DFT results

formula; space group; case; method; remark; result
ZnIrMg; Imma; -; optB86b-vdW; -; enthalpy of formation -0.33 eV/atom
ZrBi2CaO6; R3; at 4.5 GPa; r2SCAN+D3(BJ); without LO-TO splitting; highest optical phonon frequency at Γ 673 cm^-1